First-principles data

PBEsol on HSE06 geometries predicts that Al on Zr's site next to N on O's site in HfZrO4 [Pc] (polar orthorhombic phase, Hf and Zr in alternate (001) planes, charge +1, spin 1/2, on the O site with 1 Hf and 2 Zr at a mean 2.11 Å, about C1 symmetry, nucleus: O with 1 N at 1.41 Å, 1 Zr at 2.16 Å and 1 Hf at 2.26 Å, 1.41 Å from the atom with the most spin) has a ¹⁷O A<sub>iso</sub> of -2.28 MHz, an A<sub>dip</sub>(¹⁷O) (A∥ = A<sub>iso</sub> + 2A_dip) of -20.0 MHz, a quadrupolar coupling constant χ of oxygen-17 of -10.9 MHz and a spin density integrated over the atom's Voronoi cell of 0.113 electrons. DD-r2SCAN gives the V<sub>In</sub>–V<sub>O</sub> center in cubic indium oxide (indium site having 6 oxygen neighbours, mean distance 2.19 Å, excess of spin-up over spin-down worth 2 μB at charge +3 and 1 μB at charge +2) (remark: the same atoms are lower as another defect; the host itself traps this carrier about as well) a triple donor level (3+/2+) above E<sub>v</sub> of 0.90 eV and a triple donor level (3+/2+) below E<sub>c</sub> of 2.62 eV.